Calculated properties

HSE06-D3(BJ)//r²SCAN+rVV10 with a ωB97M-V cluster correction predicts that the reaction O-GaEt2* + H2O2 → O-GaEt(OEt)* + H2O (oxidant's insertion; following O-H* + GaEt3 → O-GaEt2* + C2H6; the grafted Ga is bonded to one O and one OH of the surface) on (101) surface of α-cristobalite SiO2 with 4.9 Q³ silanols per nm² (calculated in a cell of 1.63 square nanometers) (remark: not checked against measurements) has an E(pre-reaction complex) − E(surface) − E(gas-phase reactant) of -0.68 eV, a ΔE from infinitely separated reactants to infinitely separated products of -3.67 eV, a ΔE_rxn from separated reactants to products still adsorbed on the surface of -3.81 eV and a desorption energy of the gas-phase product of 0.14 eV.
r²SCAN ΔSCF on r²SCAN+rVV10 geometries gives a C atom (in CH3; bonded to 3 H, and to Pt of the surface) of the adsorbed product of the step SiMe3* → SiMe2* + Me* (earlier: SiMe3(NMe2) dissociates at its bond to NMe2) on bare Pt(111) (coverage 0.94 per nm²) (remark: not checked against measurements; the program warned about the relaxation's electronic state; the product may have lower forms) a core-level C 1s binding-energy shift (relative to C bonded to 3 H and Si in gaseous SiMe3(NMe2), after adding the adsorbate-free surface's work function) of -0.75 eV, an initial-state C 1s CLS (ref.: C bonded to 3 H and Si in gas-phase DMATMS, work function Φ of the adsorbate-free surface added) of 2.23 eV and a C 1s binding energy shift due to final-state screening (reference: carbon attached to 3 H and one Si in an isolated SiMe3(NMe2) molecule, after addition of the work function of the surface without adsorbate) of -2.98 eV.
r²SCAN+rVV10 gives an antiparallel bilayer of GaSe-type AlSe sliding from AbbA BaaB to AbbA CbbC stacking (stacking sequence read from the bottom up, capital letters denote anions) an a (fixed at the monolayer value) of 3.741 angstrom.
PBEsol on rescaled r²SCAN geometries predicts that a free-standing 0.68 nm thick (11-20) film of Ru (space group P63/mmc) (5 atomic layers, with 5 N atoms/nm² adsorbed in an ordered layer on the top face) (remark: not checked against measurements) has an energy of adsorption per nitrogen atom from 1/2 N2, negative when bound, neglecting zero-point vibrations of -0.89 eV.
rev-vdW-DF2 gives a bilayer of GaSe-type Ga2SSe (S-Ga-Ga-Se from the bottom) on ZrS2 in AbC AbbA stacking (sites labeled bottom to top, uppercase for anions and lowercase for cations, strained to the same lattice parameter) (remark: not checked against measurements; sensitive to the choice of valence shells) a spacing of the atomic planes bounding the van der Waals gap of 2.967 angstrom.
PBEsol on HSE06 geometries predicts that C on O's site with added H (charge +7; 2.8 Å into the amorphous InGaZnO4 from the interface; nearest its centre are O at 1.7 Å, O at 1.7 Å and H at 1.8 Å) in a stack of amorphous InGaZnO4 with an amorphous Al2O3 overlayer (remark: atoms' shifts narrowly missed their lab check; one small model of the interface; includes a wider rearrangement of the stack; an unsure alignment; atoms move off their sites) has a change in initial-state O 1s binding energy caused by the defect at one atom 2.6 Å from its centre of 1.94 eV, a change in initial-state In 3d binding energy caused by the defect at one atom 2.7 Å from its centre of 1.71 eV, a change in initial-state O 1s binding energy caused by the defect at one atom 2.8 Å from its centre of 2.10 eV, a change in initial-state Zn 2p binding energy caused by the defect at one atom 2.9 Å from its centre of 2.08 eV, a change in initial-state O 1s binding energy caused by the defect at one atom 3.0 Å from its centre of 1.46 eV and a defect-induced initial-state O 1s binding-energy shift for one atom 3.4 Å from the defect center (lower-valued of 2 site types at that distance) of 1.47 eV.
RPBE//r²SCAN+rVV10 gives the reaction Co(NH3)* + NH3(g) → Co(NH3)2* at the added Co atom (originally bonded to 4 Cl) on CoCl2(10-14) with one added CoCl2 unit (1.49 nm² cell) (remark: not checked against measurements; its electronic state is in doubt) a ΔE_rxn for the ligand-uptake step of -0.20 eV.
transition-state theory on RPBE with PBEsol's prefactor predicts that an isolated Mg atom adsorbed at the B-type ledge of Hf(0001) (triangular microfacet geometry) (remark: the same calculation in r2SCAN+rVV10 missed its lab check on barriers; the program warned about an electronic state) has a hopping rate per path along the step edge, at its foot, at 25 °C of 4.7e+07 s⁻¹, a hopping rate per path along the step edge, at its foot, at 100 °C of 4.3e+08 s⁻¹, a hopping rate per path along the step edge, at its foot, at 250 °C of 5.4e+09 s⁻¹ and a hopping rate per path along the step edge, at its foot, at 400 °C of 2.2e+10 s⁻¹.